DFT results

Crystal	System	Functional	Remark	Relative energy of the two-OH form (intact molecule taken as zero) [eV]
absorbed moisture (a single H2O, molecular or as two -OH groups) in amorphous indium-gallium-zinc oxide with a metal atom ratio of 5:1:3	at a site beside a void where it rests at charge 0 as two hydroxyls, with O bonded to In at 2.15 Å, In at 2.31 Å, and O bonded to Zn at 2.25 Å, In at 2.35 Å, In at 2.42 Å	HSE	a learned potential made the glass; not checked against measurements, and a related check on crystals missed; one site in one model; includes a lasting rearrangement of the glass	-1.20
absorbed moisture (a single H2O, molecular or as two -OH groups) in amorphous indium-gallium-zinc oxide with a metal atom ratio of 2:1:3	at a site beside a void where it rests at charge 0 as two hydroxyls, with O bonded to Zn at 2.16 Å, In at 2.19 Å, Zn at 2.29 Å, and O bonded to Zn at 2.02 Å, Zn at 2.16 Å, In at 2.16 Å	r²SCAN	a learned potential made the glass; not checked against measurements, and a related check on crystals missed; one site in one model	-1.25
one added water molecule (whole or as two hydroxyls) in amorphous InGaZnO4 (cooled at 3 K/ps)	at a site beside a void where it rests at charge 0 as a whole molecule, with O bonded to Zn at 2.08 Å	DD-PBE0	a learned potential made the glass; not checked against measurements, and a related check on crystals missed; one site in one model	0.28
one added water molecule (whole or as two hydroxyls) in amorphous In-Ga-Zn oxide (In:Ga:Zn = 1:1:2)	at a site beside a void where it rests at charge 0 as two hydroxyls, with O bonded to Ga at 1.87 Å, Zn at 2.03 Å, and O bonded to Zn at 2.04 Å, Zn at 2.19 Å, In at 2.19 Å	HSE06 (relaxed in HSE06)	a learned potential made the glass; not checked against measurements, and a related check on crystals missed; one site in one model; includes a lasting rearrangement of the glass	-0.33
absorbed moisture (a single H2O, molecular or as two -OH groups) in amorphous indium-gallium-zinc oxide with a metal atom ratio of 3:1:1	at a site beside a void where it rests at charge 0 as two hydroxyls, with O bonded to Zn at 2.04 Å, Zn at 2.08 Å, Zn at 2.12 Å, and O bonded to Ga at 2.10 Å, In at 2.12 Å, Zn at 2.12 Å	HISS	a learned potential made the glass; not checked against measurements, and a related check on crystals missed; one site in one model	-0.51
one added water molecule (whole or as two hydroxyls) in amorphous In-Zn oxide (In:Zn = 1:2)	at a site beside a void where it rests at charge 0 as two hydroxyls, with O bonded to Zn at 2.02 Å, In at 2.15 Å, In at 2.26 Å, and O bonded to Zn at 2.01 Å, Zn at 2.04 Å, In at 2.16 Å	DD-PBE0	a learned potential made the glass; not checked against measurements, and a related check on crystals missed; one site in one model	-0.67
one added water molecule (whole or as two hydroxyls) in amorphous In-Ga oxide (In:Ga = 1:2)	at a site beside a void where it rests at charge 0 as two hydroxyls, with O bonded to In at 2.20 Å, In at 2.42 Å, In at 2.51 Å, and O bonded to Ga at 1.94 Å, Ga at 2.00 Å	HISS	a learned potential made the glass; not checked against measurements, and a related check on crystals missed; one site in one model	-0.10
absorbed moisture (a single H2O, molecular or as two -OH groups) in amorphous indium-gallium-zinc oxide with a metal atom ratio of 1:3:6	at a site beside a void where it rests at charge 0 as two hydroxyls, with O bonded to Ga at 1.93 Å, Zn at 2.18 Å, In at 2.28 Å, and O bonded to Zn at 2.00 Å, Zn at 2.08 Å, Ga at 2.12 Å	DD-PBE0	a learned potential made the glass; not checked against measurements, and a related check on crystals missed; one site in one model	-0.35
one added water molecule (whole or as two hydroxyls) in amorphous Ga-Zn oxide (Ga:Zn = 1:5)	at a site beside a void where it rests at charge 0 as two hydroxyls, with O bonded to Zn at 1.95 Å, Zn at 1.96 Å, and O bonded to Zn at 2.02 Å, Ga at 2.05 Å, Zn at 2.06 Å	HSE06 (relaxed in HSE06)	a learned potential made the glass; not checked against measurements, and a related check on crystals missed; one site in one model	-1.16
one added water molecule (whole or as two hydroxyls) in amorphous In-Zn oxide (In:Zn = 5:1)	at a site beside a void where it rests at charge 0 as two hydroxyls, with O bonded to In at 2.17 Å, In at 2.30 Å, In at 2.34 Å, and O bonded to In at 2.17 Å, In at 2.32 Å, In at 2.58 Å	HISS	a learned potential made the glass; not checked against measurements, and a related check on crystals missed; one site in one model	-0.53
one added water molecule (whole or as two hydroxyls) in amorphous In-Ga-Zn oxide (In:Ga:Zn = 2:1:2)	at a site beside a void where it rests at charge 0 as two hydroxyls, with O bonded to Zn at 1.90 Å, In at 2.18 Å, and O bonded to Zn at 2.06 Å, Zn at 2.16 Å, Zn at 2.22 Å	DD-PBE0	a learned potential made the glass; not checked against measurements, and a related check on crystals missed; one site in one model; includes a lasting rearrangement of the glass	-0.20
one H2O molecule incorporated in a-Ga₂O₃ (intact or as two OH groups)	at a site beside a void where it rests at charge 0 as two hydroxyls, with O bonded to Ga at 1.90 Å, Ga at 1.97 Å, and O bonded to Ga at 1.91 Å, Ga at 2.02 Å	DD-PBE0	a learned potential made the glass; not checked against measurements, and a related check on crystals missed; one site in one model	-0.39
one added water molecule (whole or as two hydroxyls) in amorphous In-Zn oxide (In:Zn = 1:1)	at a site beside a void where it rests at charge 0 as two hydroxyls, with O bonded to Zn at 1.95 Å, Zn at 2.12 Å, In at 2.15 Å, and O bonded to Zn at 2.01 Å, Zn at 2.14 Å, Zn at 2.23 Å	HSE	a learned potential made the glass; not checked against measurements, and a related check on crystals missed; one site in one model; includes a lasting rearrangement of the glass	-0.18
one added water molecule (whole or as two hydroxyls) in amorphous In-Ga-Zn oxide (In:Ga:Zn = 4:1:1)	at a site beside a void where it rests at charge 0 as two hydroxyls, with O bonded to In at 2.29 Å, In at 2.30 Å, In at 2.36 Å, and O bonded to In at 2.16 Å, In at 2.26 Å, In at 2.29 Å	DD-PBE0	a learned potential made the glass; not checked against measurements, and a related check on crystals missed; one site in one model; includes a lasting rearrangement of the glass	-0.66
one added water molecule (whole or as two hydroxyls) in amorphous In-Zn oxide (In:Zn = 2:1)	at a site beside a void where it rests at charge 0 as two hydroxyls, with O bonded to Zn at 1.99 Å, In at 2.29 Å, In at 2.33 Å, and O bonded to Zn at 1.94 Å, Zn at 2.06 Å, In at 2.37 Å	r²SCAN	a learned potential made the glass; not checked against measurements, and a related check on crystals missed; one site in one model; includes a lasting rearrangement of the glass	-0.81
one added water molecule (whole or as two hydroxyls) in amorphous In-Ga-Zn oxide (In:Ga:Zn = 1:2:1)	at a site beside a void where it rests at charge 0 as two hydroxyls, with O bonded to Zn at 2.02 Å, Ga at 2.05 Å, Ga at 2.05 Å, and O bonded to Zn at 2.03 Å, In at 2.12 Å	HISS	a learned potential made the glass; not checked against measurements, and a related check on crystals missed; one site in one model	-0.51
absorbed moisture (a single H2O, molecular or as two -OH groups) in amorphous indium-gallium-zinc oxide with a metal atom ratio of 2:1:1	at a site beside a void where it rests at charge 0 as two hydroxyls, with O bonded to Zn at 2.07 Å, In at 2.16 Å, In at 2.55 Å, and O bonded to Zn at 1.99 Å, In at 2.10 Å	HISS	a learned potential made the glass; not checked against measurements, and a related check on crystals missed; one site in one model; includes a lasting rearrangement of the glass	-0.77
absorbed moisture (a single H2O, molecular or as two -OH groups) in amorphous indium-gallium-zinc oxide with a metal atom ratio of 3:2:1	at a site beside a void where it rests at charge 0 as two hydroxyls, with O bonded to Ga at 1.96 Å, In at 2.11 Å, and O bonded to Ga at 2.01 Å, Zn at 2.15 Å, In at 2.28 Å	HISS	a learned potential made the glass; not checked against measurements, and a related check on crystals missed; one site in one model	-0.89
one added water molecule (whole or as two hydroxyls) in amorphous Ga-Zn oxide (Ga:Zn = 1:1)	at a site beside a void where it rests at charge 0 as two hydroxyls, with O bonded to Zn at 2.10 Å, Zn at 2.16 Å, Ga at 2.16 Å, and O bonded to Ga at 1.88 Å, Zn at 2.17 Å, Zn at 2.44 Å	HSE06 (relaxed in HSE06)	a learned potential made the glass; not checked against measurements, and a related check on crystals missed; one site in one model	-0.38
absorbed moisture (a single H2O, molecular or as two -OH groups) in amorphous indium-gallium-zinc oxide with a metal atom ratio of 5:1:6	at a site beside a void where it rests at charge 0 as two hydroxyls, with O bonded to Zn at 1.99 Å, In at 2.30 Å, In at 2.47 Å, and O bonded to Zn at 2.01 Å, Zn at 2.03 Å, In at 2.16 Å	HISS	a learned potential made the glass; not checked against measurements, and a related check on crystals missed; one site in one model	-1.02
absorbed moisture (a single H2O, molecular or as two -OH groups) in amorphous indium-gallium-zinc oxide with a metal atom ratio of 1:3:2	at a site beside a void where it rests at charge 0 as two hydroxyls, with O bonded to Zn at 2.03 Å, Zn at 2.07 Å, In at 2.17 Å, and O bonded to Zn at 1.98 Å, Ga at 2.03 Å	HSE06 (relaxed in HSE06)	a learned potential made the glass; not checked against measurements, and a related check on crystals missed; one site in one model; includes a lasting rearrangement of the glass	-0.33
one added water molecule (whole or as two hydroxyls) in amorphous In-Ga oxide (In:Ga = 1:1)	at a site beside a void where it rests at charge 0 as two hydroxyls, with O bonded to In at 2.13 Å, In at 2.21 Å, and O bonded to In at 2.13 Å, In at 2.14 Å	HISS	a learned potential made the glass; not checked against measurements, and a related check on crystals missed; one site in one model	-0.64
absorbed moisture (a single H2O, molecular or as two -OH groups) in amorphous indium-gallium-zinc oxide with a metal atom ratio of 4:2:3	averaged over sites lining the voids	r²SCAN	a learned potential made the glass; not checked against measurements, and a related check on crystals missed	-0.60
one added water molecule (whole or as two hydroxyls) in amorphous In-Ga oxide (In:Ga = 1:5)	at a site beside a void where it rests at charge 0 as two hydroxyls, with O bonded to Ga at 1.92 Å, Ga at 2.02 Å, and O bonded to In at 2.18 Å, In at 2.21 Å	DD-PBE0	a learned potential made the glass; not checked against measurements, and a related check on crystals missed; one site in one model	-0.88